Calculated properties

* SnS2 (space group I-42d), +2.4% shear strain between [001] and [110]: LDA m_e* 0.21 m_e